With DFT-PBEsol, we obtain for a (101) thin film of NbRh (ca. 11 Å thick) a density of states within about 0.2 eV of the Fermi level of 0.728 states/eV per atom.